Simulation summary

formula & symmetry & functional & result \\
\hline
Zn2(NO3)Cl3 & C2 & r2SCAN+rVV10 & total magnetic moment per atom 0.00 μB/atom \\
Li2VO2N & C2/m & r2SCAN+rVV10 & ΔE$_{f}$ -2.04 eV per atom \\
K2AgVO5 & P21/m & HSE06 & calculated smallest valence-to-conduction band separation at the same k-point 2.79 eV \\
FeKSeS & C2, monoclinic & r2SCAN & conduction-band density of states effective mass 4.923 m_e; minimum directional electron effective mass 2.242 m_e; heaviest principal electron mass 18.741 m_e; interband spacing to the next-higher band at the electron band edge 0.13 eV; valence-band DOS effective mass 1.871 m_e; hole effective mass in the lightest direction 0.705 m_e \\